crystal; case; method; remark; energy (enthalpy) relative to AbBcBbA BcCaCcB stacking [meV per unit cell]
parallel bilayer of MoSi₂N₄ midway between AbBcBbA BcCaCcB and AbBcBbA CaAbAaC stacking; at 8 GPa vertical pressure, sites listed from the bottom up, capitals for anions; HSE06-D3(BJ) on r²SCAN+rVV10 geometries; "not checked against measurements; sensitive to the layer spacing, which this method didn't relax"; 45.40